{"compound": "HfSiO4", "space_group": "I41/amd", "system": "La on Hf's site next to a vacancy of O, charge +1", "method": "r²SCAN", "remark": "such values missed their lab check; the frozen core may make Si's shifts 10 to 20% too large", "initial-state ΔBE(Si 2p) vs. defect-free crystal (single atom at r = 3.0 Å from defect center) [eV]": 0.06, "initial-state ΔBE(Si 2p) vs. defect-free crystal (single atom at r = 3.4 Å from defect center) [eV]": 0.76, "initial-state ΔBE(Si 2p) vs. defect-free crystal (single atom at r = 6.2 Å from defect center) [eV]": 0.60}
{"compound": "β-silicon nitride", "system": "Pt atom occupying a Si lattice site (Pt_Si), q = -2", "method": "r²SCAN", "remark": "such values missed their lab check; the ground state's spin is unsure; the frozen core may make Si's shifts 10 to 20% too large", "initial-state ΔBE(Si 2p) vs. defect-free crystal (single atom at r = 2.4 Å from defect center) [eV]": -1.39, "initial-state ΔBE(Si 2p) vs. defect-free crystal (single atom at r = 2.9 Å from defect center) [eV]": -1.14, "initial-state ΔBE(Si 2p) vs. defect-free crystal (single atom at r = 3.0 Å from defect center) [eV]": -1.35, "initial-state Si 2p ΔBE referenced to the defect-free host (1 atom, distance to defect center 3.1 Å, algebraic minimum over 2 nonequivalent sites at that distance) [eV]": -1.18, "initial-state chemical shift of the silicon 2p binding energy, referenced to the perfect lattice, for the atom with the higher value of 2 distinct kinds lying 3.1 Å from the centre of the defect [eV]": -1.00, "initial-state Si 2p ΔBE referenced to the defect-free host (1 atom, distance to defect center 3.3 Å, algebraic minimum over 2 nonequivalent sites at that distance) [eV]": -1.57}
{"compound": "α-quartz SiO2", "space_group": "P3221", "system": "Ge on Si's site next to interstitial Li, charge -1", "method": "r²SCAN", "remark": "such values missed their lab check", "initial-state ΔBE(Si 2p) vs. defect-free crystal (single atom at r = 3.4 Å from defect center) [eV]": -1.28, "initial-state ΔBE(Si 2p) vs. defect-free crystal (single atom at r = 3.5 Å from defect center) [eV]": -2.27, "initial-state ΔBE(O 1s) vs. defect-free crystal (single atom at r = 3.6 Å from defect center) [eV]": -0.81, "initial-state O 1s ΔBE referenced to the defect-free host (1 atom, distance to defect center 3.7 Å, algebraic minimum over 2 nonequivalent sites at that distance) [eV]": -1.30, "initial-state chemical shift of the oxygen 1s binding energy, referenced to the perfect lattice, for the atom with the higher value of 2 distinct kinds lying 3.7 Å from the centre of the defect [eV]": -0.84, "initial-state ΔBE(O 1s) vs. defect-free crystal (single atom at r = 4.1 Å from defect center) [eV]": -0.53}